{"formula": "ErAgP2Se6", "sg": "#163", "xc": "r²SCAN+rVV10", "remark": "4f moments left out", "net spin moment [μB/atom]": 0.00}
{"formula": "ScNbCo2Sb2", "sg": "#122", "xc": "DFT (PBE)", "net spin moment [μB/atom]": 0.00}
{"formula": "CsSnAs", "sg": "#215", "xc": "r²SCAN+rVV10", "net spin moment [μB/atom]": 0.00}
{"formula": "Fe3GaGe2", "sg": "#191", "xc": "DFT (PBE)", "net spin moment [μB/atom]": 0.00}
{"formula": "half-Heusler TaIrSn", "xc": "DFT (r2SCAN)", "net spin moment [μB/atom]": 0.00}
{"formula": "Cs2CrI6", "sg": "Fm-3m", "xc": "DFT (PBE)", "net spin moment [μB/atom]": 0.00}
{"formula": "willemite-II trisilicon tetranitride", "xc": "DFT (r2SCAN)", "net spin moment [μB/atom]": 0.00}
{"formula": "CsFeSe2", "sg": "#46", "xc": "DFT (r2SCAN)", "net spin moment [μB/atom]": 0.00}
{"formula": "K4PtH2", "sg": "R-3m", "xc": "hybrid DFT (HSE06)", "net spin moment [μB/atom]": 0.00}
{"formula": "Cs4FeO3", "sg": "P-1", "xc": "r²SCAN+rVV10", "net spin moment [μB/atom]": 0.00}
{"formula": "TiHCl2", "sg": "C2/c", "xc": "r²SCAN+U+rVV10", "net spin moment [μB/atom]": 0.00}
{"formula": "RbCo2O3(TeO3)", "sg": "#146", "xc": "r²SCAN+rVV10", "remark": "the magnetic order is undecided", "net spin moment [μB/atom]": 0.00}
{"formula": "KY2CuS4", "sg": "#63", "xc": "DFT (PBEsol)", "net spin moment [μB/atom]": 0.00}
{"formula": "palladium(IV) oxide", "sg": "#58", "xc": "DFT (PBE)", "net spin moment [μB/atom]": 0.00}
{"formula": "CoMnS2", "sg": "#122", "xc": "DFT (r2SCAN)", "net spin moment [μB/atom]": 0.50}
{"formula": "EuSiN2", "sg": "#14", "xc": "DFT (PBE)", "net spin moment [μB/atom]": 1.75}